compound & space group & case & theory & remark & log10 of N's tracer diffusion coefficient (or its upper limit) at 1600 K with 2% of its sites empty, in dynamics under a universal potential [cm²/s] \\
\hline
Hf2CN & Fd-3m & element: N, temperature: 1600, vacancies: 2 & PET-MAD, by classical dynamics & an upper limit & -7.92 \\